Ba₂GeO₂S₂ (P2₁/m, no. 11) was studied in PBEsol, where its compression modulus equals 45 GPa.
The (100) surface of Co₂Ni (I4/mmm, no. 139) (film 3.7 angstroms in thickness) was studied in r2SCAN, where its average nearest-neighbor distance equals 2.316 Å, its film thickness t from the outermost nuclear positions equals 2.356 Å and its shortest interatomic distance equals 2.216 Å.
The (100) surface of SnGe₃ (P2/m, no. 10) (H-passivated thin film, t = 20.5 Å) was studied in MS-B86bl (remark: doubtful: it includes the strain energy of another functional's geometry), where its surface energy referenced to the bulk and molecular H₂ equals 0.246 J/m^2.
Within HSE03, the (001) surface of Pd₃AsSe (C2/m, no. 12) (film 6.4 angstroms in thickness) is found to have a near-Fermi-level density of states (DOS, window half-width ≈ 0.2 eV) of 0.542 states/eV per atom.
Within SG4, the (100) surface of Sr₃Mg₂Zn₇ (C2/m, no. 12) (film 14.0 angstroms in thickness) (remark: doubtful: it includes the strain energy of another functional's geometry) is found to have a surface energy σ of 0.78 J/m^2.
A Cl substitutional on O in antiperovskite Ba₃SnO (1-in-8 replacement) was studied in r2SCAN+rVV10 (remark: doubtful), where its total spin moment m_s of the cell equals 0.000 Bohr magnetons and its max. atomic spin moment m_s equals 0.000 Bohr magnetons.
Within PBEsol, a neutral O-site vacancy (next to 1 W) in Sr₂WAgO₆ (C2/m, no. 12) (cell size N_atoms = 30) is found to have a near-Fermi-level density of states (DOS, window half-width ≈ 0.4 eV) of 0.129 states/eV per atom.
Within LDA, CuAl2-type dichromium boride is found to have a near-Fermi-level density of states (DOS, window half-width ≈ 0.2 eV) of 0.903 states/eV per atom.